Calculated properties

Q: What does DFT-PBEsol give for Mg3Zn5Te8 (space group Pmm2) (Pmm2 order with 54% unlike pairs)?
A: The hole mass (harmonic mean over directions) is 0.254 m_e.

Q: What does DFT-PBE give for BaSr2Ti3O9 (space group P-3m1) (+2% biaxial strain in the (0001) plane)?
A: The hole mass (harmonic mean over directions) is 1.205 m_e, the energy relative to the unstrained cell is 10.31 meV/atom and the mean in-plane stress, positive in tension is 6.665 GPa.